## Ge2TeSe, sheet
LDA results
mean electron effective mass: 0.11 electron masses

## AlGaB2N4 (No. 8)
PBE+D3 results
mean electron effective mass: 0.70 electron masses